DFT results

At the r2SCAN level, AgMn2S4 (P2/m) shows a closest Mn–S contact distance of 2.37 Å and a closest Ag–S contact distance of 2.59 Å.

According to r2SCAN+U, Y2MgVO6 (C2/m) has a closest V–O contact distance of 1.89 Å, a closest Mg–O contact distance of 2.00 Å and a closest Y–O contact distance of 2.25 Å.

According to r2SCAN, Pd2AsO4 (P-1) has a closest As–O contact distance of 1.80 Å and a closest Pd–O contact distance of 1.97 Å.

At the r2SCAN level, CsSb(PO4)2 (#148) shows a closest P–O contact distance of 1.48 Å, a closest Sb–O contact distance of 1.96 Å and a closest Cs–O contact distance of 3.14 Å.

At the r2SCAN level, RhIr2 (#71) shows a closest Rh–Ir contact distance of 2.69 Å.

At the r2SCAN+U level, Ba2SrCo2O6 (R-3m) shows a closest Co–O contact distance of 1.76 Å, a closest Sr–O contact distance of 2.46 Å and a closest Ba–O contact distance of 2.71 Å.

According to r2SCAN, TiNb3In2C2 (#156) has a closest Ti–C contact distance of 2.12 Å, a closest Nb–C contact distance of 2.18 Å, a closest Ti–In contact distance of 3.01 Å and a closest Nb–In contact distance of 3.04 Å.

According to r2SCAN, HfMnZn4 (#216) has a Zn–Zn nearest-neighbor distance of 2.51 Å, a closest Hf–Zn contact distance of 2.94 Å and a closest Mn–Zn contact distance of 2.94 Å.

According to r2SCAN, Na2CaHfO4 (#10) has a closest Hf–O contact distance of 2.07 Å, a closest Ca–O contact distance of 2.30 Å and a closest Na–O contact distance of 2.39 Å.

At the r2SCAN level, lithium samarium tungstate (#2) shows a closest W–O contact distance of 1.75 Å, a closest Li–O contact distance of 1.92 Å and a closest Sm–O contact distance of 2.38 Å.

According to r2SCAN, Zr12PtIn3 (#123) has a closest Zr–Pt contact distance of 3.05 Å, a Zr–Zr nearest-neighbor distance of 3.05 Å and a closest Zr–In contact distance of 3.13 Å.

According to r2SCAN, ZrGaH (#62) has a closest Zr–H contact distance of 2.09 Å and a Ga–Ga nearest-neighbor distance of 2.45 Å.